orthorhombic Hg3Se2S in Imm2
functional: r2SCAN+rVV10
heat of formation: -0.22 eV/atom

CoO2 in Pnnm
functional: r2SCAN+U
heat of formation: -0.89 eV/atom

trigonal barium cerium chromium oxide Ba3CeCr2O9 in P-3m1
functional: DFT-r2SCAN
heat of formation: -2.87 eV/atom

cubic Ba2ZnTeO6 in Fm-3m
functional: DFT-PBEsol
heat of formation: -2.07 eV/atom

monoclinic Ta2Te2Se in C2/m
functional: r2SCAN+rVV10
heat of formation: -0.57 eV/atom

MnPd72Si23 in P1
functional: DFT-PBEsol
heat of formation: -0.62 eV/atom

maricite NaNiPO4
functional: r2SCAN+U
heat of formation: -2.20 eV/atom

monoclinic CaCrSi2O6 in C2/c
functional: DFT-r2SCAN
heat of formation: -2.88 eV/atom

monoclinic thallium indium sulfide TlIn3S5 in C2/m
functional: DFT-r2SCAN
heat of formation: -0.74 eV/atom

triclinic Cd16MnSi15N32 in P1
functional: DFT-r2SCAN
heat of formation: -0.68 eV/atom

cubic Sc-Rh-Al compound Sc6Rh7Al16 in Fm-3m
functional: r2SCAN+rVV10
heat of formation: -0.88 eV/atom

tetragonal Sr8GaAl11O24Se2 in P-4
functional: DFT-r2SCAN
heat of formation: -3.17 eV/atom

tetragonal Pu-Ta-Ru compound PuTa2Ru3 in P4/mmm
functional: DFT-r2SCAN
heat of formation: -0.40 eV/atom

tetragonal terbium lead telluride Tb2PbTe in I41/amd
functional: r2SCANh
heat of formation: -1.28 eV/atom

ZnZrCl6 in P-31c
functional: r2SCAN+rVV10
heat of formation: -1.88 eV/atom

Tb4Pt3Cu in Pm
functional: DFT-r2SCAN
heat of formation: -1.13 eV/atom

rhombohedral indium aluminum oxide InAlO2 in R-3m
functional: r2SCAN+rVV10
heat of formation: -2.44 eV/atom

trigonal mercury cadmium sulfide Hg4CdS5 in P3m1
functional: HSE06+D3
heat of formation: -0.34 eV/atom

tetragonal Zn5Te4S in I-4
functional: r2SCAN+rVV10
heat of formation: -0.60 eV/atom

rhombohedral Na-Cu-Ga compound NaCu2Ga in R-3m
functional: DFT-r2SCAN
heat of formation: -0.03 eV/atom

hexagonal thorium ruthenium arsenide Th2Ru12As7 in P-6
functional: DFT-r2SCAN
heat of formation: -0.50 eV/atom

monoclinic Er-Cu-Ga compound Er3CuGa3 in C2/m
functional: DFT-r2SCAN
heat of formation: -0.67 eV/atom

Ba3SrTa2O9 in P-3m1
functional: DFT-r2SCAN
heat of formation: -3.27 eV/atom

monoclinic strontium gallium phosphide Sr3Ga2P4 in C2/c
functional: DFT-r2SCAN
heat of formation: -1.05 eV/atom

hexagonal Ho-Er-Mn-Bi compound Ho3Er3MnBi2 in P-62m
functional: DFT-r2SCAN
heat of formation: -0.55 eV/atom

tetragonal strontium tantalum oxide Sr2TaO4 in I4/mmm
functional: r2SCAN+rVV10
heat of formation: -3.12 eV/atom

tetragonal Sr2Cu2MgO2S2 in I4/mmm
functional: DFT-HSE06
heat of formation: -1.84 eV/atom

D019 Ti3Ga in P63/mmc
functional: DFT-r2SCAN
heat of formation: -0.35 eV/atom

RbScBr3 in P63/mmc
functional: r2SCAN+rVV10
heat of formation: -1.88 eV/atom

tetragonal Co-Sn compound CoSn2 in I4/mcm
functional: DFT-r2SCAN
heat of formation: 0.12 eV/atom

α-SrCN2 in Pnma
functional: DFT-r2SCAN
heat of formation: -0.98 eV/atom
observed: SrCN2 (phase not stated): formation enthalpy = -72.5 kcal/mol (298 K)

monoclinic Fe-Co compound FeCo6 in C2/m
functional: revTPSS
heat of formation: 0.02 eV/atom